Within harmonic transition-state theory on optB88-vdW//rev-vdW-DF2, cyclo[C(CHCH)CCHCHCH]* + O* → cyclo[C(CHC)CCHCHCH]* + OH* on Rh(211) (remark: the same calculation in rev-vdW-DF2 missed its lab check on barriers) is found to have a log₁₀(k_1/s⁻¹), forward step, per site with θ = 1 for each adsorbed reactant, T = 200 °C of 3.8, a log₁₀(k_1/s⁻¹), forward step, per site with θ = 1 for each adsorbed reactant, T = 300 °C of 5.4, a log₁₀(k_1/s⁻¹), forward step, per site with θ = 1 for each adsorbed reactant, T = 400 °C of 6.5 and a log10 of the backward rate constant in site⁻¹ s⁻¹ at 300 °C and unit coverages of 4.0.
Within ωB97M-V//ωB97X-D3(BJ), the gas-phase dissociation Sn(allyl)Me3⁺ → Sn(allyl)Me2 + CH3⁺ (remark: not checked against measurements) is found to have a dissociation energy at 0 K of 5.09 eV.
Within B2GP-PLYP-D3(BJ)//ωB97X-D3(BJ), the gas-phase dissociation MoCp2(NH2) → MoCp2 + NH2 (remark: not checked against measurements) is found to have a BDE at 0 K of 2.46 eV.
Si(OEt)4 adsorbed on Si(100)-(2×1), with one Cl on each dimer atom (non-dissociative adsorption, θ = 0.85 nm⁻²) was studied in r²SCAN+rVV10, where its nearest nonbonded approach of adsorbate O to surface Cl equals 3.13 Å.
The reaction Al-O + H2O → Al-OH + H-O of one molecule with one Al-O bond in HfAl2O5 with an amorphous structure (at one 1.75 Å bond picked as typical, with the attacked Al bonded to 4 O, and the leaving O to 1 Al and 2 Hf at angles of 96° and 126° to the bond, in the product) was studied in r²SCAN+rVV10 (remark: a learned potential made the glass; other bonds change too; the attacked bond doesn't fully break), where its internuclear distance r between the attacked aluminum and the leaving oxygen equals 1.81 Å, its Al–O distance (attacked atom to the molecule's O) equals 2.03 Å, its interatomic distance between the reacting molecule's O and the migrating H equals 2.73 Å and its distance of the transferred hydrogen atom from the leaving oxygen atom equals 1.00 Å.
Within r²SCAN on r²SCAN+rVV10 geometries, a surface Zn atom (bonded to 3 O, and to O of the adsorbate; 1.6 Å below the adsorbate-free surface's top heavy atom) beside intact adsorbed MeOH on bare a-InGaZnO4 (areal coverage of 0.86 per square nanometer) (remark: one small patch, and a learned potential made the glass) is found to have a ground-state partial charge on Zn from Bader analysis of 1.31 e and a Zn Bader charge (core-hole state, incl. hole charge) of 1.91 e.
Within scalar-relativistic Hartree-Fock, the Au–Bi pair (neutral atoms, isolated) (lowest-lying state found, central collision (b = 0), energy in the centre-of-mass frame) (remark: not checked against measurements; lacks spin-orbit coupling, which matters here) is found to have a closest-approach distance at 1 eV of 2.224 Å, a closest-approach distance at 3 eV of 2.083 Å, a closest-approach distance at 10 eV of 1.856 Å, a closest-approach distance at 30 eV of 1.615 Å and a closest-approach distance at 100 eV of 1.337 Å.
Within PBE0-D3(BJ), the gas-phase reaction TaF4(NHtBu) → TaF4(NH2) + Me2C=CH2 (remark: not checked against measurements) is found to have a one-step enthalpic barrier at 298 K of 226.1 kJ/mol and an entropy of activation at 298 K and 1 bar (one step) of 24 J/(mol K).